Computed values

| compound | symmetry | system | observed | method | remark | result |
|---|---|---|---|---|---|---|
| Pd₇AgO₁₂ | P2/m | (1 0 0)-oriented surface | - | DFT-r2SCAN | - | surface energy 1.17 J/m² |
| Zn₆Pd₄₈As | Pmm2 | - | - | DFT-r2SCAN | - | density 11.24 g/cm³; energy above competing phases 46 meV/atom; cohesive energy 3.94 eV/atom; states at Fermi level 1.02 per eV per atom |
| TiAlN₂ | P4/mmm | - | - | DFT-r2SCAN | - | energy of formation -1.52 eV per atom |
| AlN (aluminum nitride) | Pbam | - | AlN (P63mc): cohesive energy 5.76 eV per atom (heats of formation); AlN (phase not stated): density 3.26 g/cm³ (298 K, hexagonal) | DFT-r2SCAN | - | density 3.22 g/cm³; energy above competing phases 27 meV/atom; cohesive energy 5.79 eV/atom |
| Sc2AuIn | P4/mmm | - | - | DFT-r2SCAN | - | density 7.96 g/cm³; energy above competing phases 24 meV/atom; cohesive energy 4.16 eV/atom; states at Fermi level 0.66 per eV per atom |
| Cs2Mg25H52 | I-42m | - | - | r²SCAN+rVV10 | - | volume 10.9 Å³ per atom |
| LaTa2Ru3 | R3m | - | - | DFT-r2SCAN | - | net moment 0.00 μB per atom |
| Be₉C₃N₂ | P2/m | - | - | DFT-r2SCAN | - | energy of formation -0.58 eV per atom |
| Al₂Ag₃Ba | Cmcm | - | - | DFT-r2SCAN | - | bulk modulus 60 GPa |
| VMg₂O₃ | Immm | - | - | DFT-r2SCAN | - | largest atomic moment 2.13 μB; magnetisation 0.00 T; lead of parallel spins over the best other order -223 meV per magnetic atom |
| GaO₂H₂F | Cc | - | - | DFT-HSE06 | - | calculated band gap 5.76 eV |
| arsenopyrite-type RuSbTe | - | - | - | r²SCAN+rVV10 | - | net moment 0.00 μB per atom |
| BaPb3O4 | P-62c | - | - | vdW-DF-cx | - | volume 20.2 Å³ per atom |
| AlSb2 | Cmc21 | - | - | r²SCAN+rVV10 | - | net moment 0.00 μB per atom |
| RhNi₂Y₃Sb₃ | Pnma | (1 0 1)-oriented surface, no spin | - | DFT-r2SCAN | - | work function 4.24 eV |
| GaIn₆GdSe₂₀ | P1 | (1 0 1̄)-oriented surface | - | r²SCAN+rVV10 | - | surface energy 0.14 J/m² |
| NbZr₁₆Hf₃Zn₁₉N₄₀ | Cm | point defect Hᵢ | - | DFT-r2SCAN | - | binding energy of one added H atom 2.15 eV |
| WNb₁₂Ta₃Cu₁₆O₄₈ | C2 | - | - | DFT-r2SCAN | the magnetic order is undecided | largest atomic moment 0.16 μB; magnetisation 0.01 T; lead of parallel spins over the best other order 0.0 meV per magnetic atom |
| FeBiBr₄ | P4/nnc | point defect v_Bi⁰ | - | DFT-r2SCAN | - | change of the net moment by a vacancy 0.00 μB |
| La₃BC₂N | Cmcm | (0 1 0)-oriented surface | - | DFT-r2SCAN | - | surface energy 0.80 J/m² |
| PtTe₁₆S₇O₅₆ | Pm | - | - | r²SCAN+rVV10 | - | net moment 0.00 μB per atom |
| Nb₅HfSc₆O₂₄ | P1̄ | - | - | DFT-r2SCAN | - | volume 11.7 Å³ per atom |
| CdS (cadmium sulphide) | P4₂/mnm | - | - | DFT-r2SCAN | - | net moment 0.00 μB per atom |
| TaBa₃RbO₆ | R3̄c | elements: metals | - | DFT-r2SCAN | - | energy of the cheapest swap of two unlike atoms 0.41 eV |
| AlInLuTl₃Cl₁₈ | P2₁2₁2 | - | - | r²SCAN+rVV10 | - | bulk modulus 13 GPa |
| t-sodium thioantimonate | - | - | - | r²SCAN+rVV10 | - | bulk modulus 26 GPa |
| Be5CN2 | I-4m2 | - | - | r²SCANh | - | calculated band gap 3.06 eV |
| Cu₂LuO₄ | I4₁/a | - | - | r²SCAN+U+rVV10 | - | volume 10.4 Å³ per atom |
| BiSr₃NaSe₂ | C2 | - | - | DFT-r2SCAN | - | density 4.84 g/cm³; cohesive energy 3.57 eV/atom |
| Zr2Pd2CuAu3 | P21/m | - | - | DFT-r2SCAN | - | energy of formation -0.60 eV per atom |
| ordered Ge₀.₀₆₂₅Si₀.₉₃₇₅ | P1 | - | - | DFT-HSE06 | - | energy of formation 0.00 eV per atom |
| ZrSrBa₂H₂O₄ | P2₁/c | - | - | DFT-r2SCAN | - | density 5.23 g/cm³; cohesive energy 5.28 eV/atom |